Computed values

The reaction AlCH3(g) + H* → AlH(CH3)* (insertion in a surface bond) at a surface N atom on H-precovered InN(000-1) (three-quarters of the surface atoms H-terminated, A = 1.30 nm² per cell) was studied in r2SCAN+rVV10, where its d(Al–N) at the TS (bond formed) equals 1.98 Å, its d(Al–H) at the TS (bond formed) equals 1.76 Å, its d(N–H) at the TS (bond cleaved) equals 1.44 Å and its lower bound on the size of the imaginary frequency along the reaction coordinate at the TS equals 1308 cm-1.